First-principles data

Mg2PtGe (P21/m) was studied in DFT-r2SCAN, where its EFG V<sub>zz</sub> (Ge) equals 8.99 ×10²¹ V/m², its asymmetry parameter of the electric field gradient at Ge equals 0.30, its absolute value of eQV_zz/h at the germanium nucleus equals 42.6 MHz and its highest nuclear quadrupole resonance frequency of germanium equals 7.05 MHz.

Within DFT-r2SCAN, Ni<sub>6</sub>TaZn (P-6m2) is found to have a number of electrons in occupied 5d states per Ta atom of 4.1, an occupied Ta 5d band centre relative to E<sub>F</sub> of -3.40 eV, a number of electrons in occupied 3d states per Ni atom of 8.9, an occupied Ni 3d band centre relative to E<sub>F</sub> of -1.93 eV, a number of electrons in occupied 3d states per Zn atom of 10 and an occupied Zn 3d band centre relative to E<sub>F</sub> of -7.20 eV.

Within r²SCAN+rVV10, C<sub>16</sub>H<sub>10</sub>AgF<sub>6</sub>N<sub>4</sub>O<sub>2</sub>Sb (P-1) is found to have a hole effective mass at 8° from the b axis of 32 m_0.

Within DFT-r2SCAN, LaS<sub>4</sub>Y<sub>3</sub> (Pm-3m) is found to have a bulk modulus B of 95 GPa.

Within r²SCAN+rVV10, OsTaTe<sub>4</sub> (Pmn2<sub>1</sub>) is found to have a volume of 26.1 Å3/atom.

Within DFT-r2SCAN, IrP<sub>2</sub>RhSr (I-4m2) is found to have a formation energy from the elements of -1.00 eV atom⁻¹.

Within DFT-r2SCAN, LaRhZn (C2/m) is found to have a La 5d projected DOS at the Fermi level (states/eV per La atom) of 0.72, a La 4f projected DOS at the Fermi level (states/eV per La atom) of 0.090, a Rh 4d projected DOS at the Fermi level (states/eV per Rh atom) of 0.32 and a Zn 3d projected DOS at the Fermi level (states/eV per Zn atom) of 0.010.

orthorhombic Ni<sub>9</sub>S<sub>8</sub> was studied in DFT-r2SCAN, where its ω<sub>p</sub> equals 1.35 eV, its square root of the mean-square Fermi velocity equals 1.27 ×10⁵ m/s, its electrical resistivity times electron MFP equals 37.8 ×10⁻¹⁶ Ω m², its ħω_p,min equals 1.19 eV, its maximum plasma energy ħω_p equals 1.47 eV and its ρλ product along the best axis equals 35.0 ×10⁻¹⁶ Ω m².

Within r²SCAN+rVV10, C<sub>11</sub>H<sub>8</sub>Br<sub>3</sub>HgN<sub>3</sub>O (C2/m) is found to have a valence-band separation E<sub>v1</sub> − E<sub>v2</sub> of 0.17 eV.

cubic Mn4C (Pm-3m) was studied in DFT-r2SCAN, where its rigidity modulus equals 93.7 GPa, its Young's modulus of elasticity equals 216 GPa, its Poisson's ratio (μ) equals 0.15, its mass density equals 6.02 g/cm³, its B equals 103 GPa and its Ranganathan–Ostoja-Starzewski anisotropy index equals 0.12.

Fe2RhPt8 (C2/m) was studied in DFT-r2SCAN, where its D(E<sub>F</sub>) with spin-orbit interaction equals 0.86 per eV per atom and its cohesive energy with SOC equals 5.24 eV atom⁻¹.

Cl<sub>4</sub>Cs<sub>2</sub>F<sub>2</sub>Hf (C2/m) was studied in r²SCAN+rVV10, where its volume equals 28.7 Å3/atom.